DFT results

r2SCAN predicts that an O atom (bonded to 3 In; 3.07 Å from the defect) at interstitial H (charge -1; as a hydroxyl; nearest metals Ga at 2.4 Å, In at 2.8 Å, In at 2.9 Å, In at 3.1 Å and Ga at 3.1 Å) in amorphous phase of In-Ga-Zn-O with 3:2:1 cation stoichiometry (remark: not checked against measurements; a learned potential made the glass; metals trap two of the electrons, and in HSE06 such forms are almost never as stable as charge +1; includes a lasting rearrangement of the glass; without the cell's charged background, about 0.2 eV higher per unit of positive charge; with the core hole its sign may differ) has an initial-state O 1s core-level binding energy shift relative to the O average in the defect-free film of -0.23 eV and an initial-state ΔBE(O 1s) vs. the same atom without the defect of -0.36 eV.
r2SCAN predicts that an O atom (bonded to 2 In and 2 Ga; to 1 In and 2 Ga without the defect; 2.77 Å from the defect) at interstitial H (charge -1; as H on metal; nearest metals Ga at 1.7 Å, Zn at 1.8 Å, Zn at 2.1 Å, Zn at 3.3 Å and Ga at 3.7 Å) in amorphous InGaZnO4 of low density (5.53 g/cm³) (remark: not checked against measurements; a learned potential made the glass; usually not the lowest form at this charge; includes a lasting rearrangement of the glass; without the cell's charged background, about 0.2 eV higher per unit of positive charge; with the core hole its sign may differ) has an initial-state O 1s core-level binding energy shift relative to the O average in the defect-free film of 0.19 eV and an initial-state ΔBE(O 1s) vs. the same atom without the defect of -0.37 eV.
r2SCAN gives an O atom (bonded to 2 In and 1 Zn; 3.11 Å from the defect) at an O vacancy (charge +2; the missing O was bonded to 4 In; nearest metals In at 1.7 Å, In at 2.1 Å, In at 2.3 Å, In at 2.5 Å and Zn at 3.2 Å) in amorphous In-Ga-Zn oxide (In:Ga:Zn = 5:1:6) (remark: not checked against measurements; a learned potential made the glass; includes a lasting rearrangement of the glass; without the cell's charged background, about 0.2 eV higher per unit of positive charge; with the core hole its sign may differ) an initial-state O 1s core-level binding energy shift relative to the O average in the defect-free film of -0.04 eV and an initial-state ΔBE(O 1s) vs. the same atom without the defect of 0.21 eV.
r2SCAN gives an O atom (neighbours Ga at 1.92 Å (which has 4 O), Zn at 1.94 Å (4 O), Ga at 1.98 Å (5 O), In at 2.63 Å (5 O); 3.35 Å from the defect) at an O vacancy (charge 0; the missing O was bonded to 2 In and 1 Ga; nearest metals Ga at 1.4 Å, In at 1.8 Å, In at 2.3 Å, Zn at 2.7 Å and Zn at 3.4 Å) in amorphous phase of In-Ga-Zn-O with 4:2:3 cation stoichiometry (remark: not checked against measurements; a learned potential made the glass; with the core hole its sign may differ) an initial-state O 1s core-level binding energy shift relative to the O average in the defect-free film of -0.05 eV and an initial-state ΔBE(O 1s) vs. the same atom without the defect of -0.37 eV.
r2SCAN predicts that an O atom (bonded to 3 In and 1 Ga; 3.31 Å from the defect) at an O vacancy (charge +2; the missing O was bonded to 2 In and 1 Ga; nearest metals Ga at 2.1 Å, In at 2.4 Å, In at 2.7 Å, Ga at 3.0 Å and Ga at 3.4 Å) in amorphous oxide of In and Ga in the atomic ratio 1:2 (remark: not checked against measurements; a learned potential made the glass; without the cell's charged background, about 0.2 eV higher per unit of positive charge; with the core hole its sign may differ) has an initial-state O 1s core-level binding energy shift relative to the O average in the defect-free film of -0.16 eV and an initial-state ΔBE(O 1s) vs. the same atom without the defect of 0.22 eV.
r2SCAN gives an O atom (bonded to 2 In and 2 Zn; 3.82 Å from the defect) at interstitial H (charge +1; as a hydroxyl; nearest metals Zn at 2.2 Å, Ga at 2.4 Å, Zn at 2.4 Å, In at 2.6 Å and In at 2.8 Å) in amorphous In-Ga-Zn oxide (In:Ga:Zn = 2:1:1) (remark: not checked against measurements; a learned potential made the glass; without the cell's charged background, about 0.2 eV higher per unit of positive charge; with the core hole its sign may differ) an initial-state O 1s core-level binding energy shift relative to the O average in the defect-free film of 0.35 eV and an initial-state ΔBE(O 1s) vs. the same atom without the defect of 0.18 eV.
r2SCAN gives an O atom (neighbours Ga at 1.83 Å (which has 4 O), Zn at 1.95 Å (4 O), Zn at 2.03 Å (5 O), In at 2.19 Å (5 O); 3.55 Å from the defect) at interstitial H (charge -1; as H on metal; nearest metals Zn at 1.7 Å, In at 1.9 Å, In at 2.9 Å, Zn at 3.1 Å and In at 3.5 Å) in amorphous phase of In-Ga-Zn-O with 5:1:3 cation stoichiometry (remark: not checked against measurements; a learned potential made the glass; usually not the lowest form at this charge; includes a lasting rearrangement of the glass; without the cell's charged background, about 0.2 eV higher per unit of positive charge; with the core hole its sign may differ) an initial-state O 1s core-level binding energy shift relative to the O average in the defect-free film of 0.17 eV and an initial-state ΔBE(O 1s) vs. the same atom without the defect of 0.39 eV.
r2SCAN gives an O atom (bonded to 3 In and 1 Zn; 2.47 Å from the defect) at an O vacancy holding one H (charge -1; as H on metal; the missing O was bonded to 3 In and 1 Zn; nearest metals In at 1.7 Å, In at 2.0 Å, In at 2.3 Å, In at 3.5 Å and In at 3.9 Å) in amorphous phase of In-Ga-Zn-O with 10:1:1 cation stoichiometry (remark: not checked against measurements; a learned potential made the glass; it may ionize in a larger cell; metals trap two of the electrons, and in HSE06 such forms are almost never as stable as charge +1; without the cell's charged background, about 0.2 eV higher per unit of positive charge; with the core hole its sign may differ) an initial-state O 1s core-level binding energy shift relative to the O average in the defect-free film of -0.32 eV and an initial-state ΔBE(O 1s) vs. the same atom without the defect of -0.04 eV.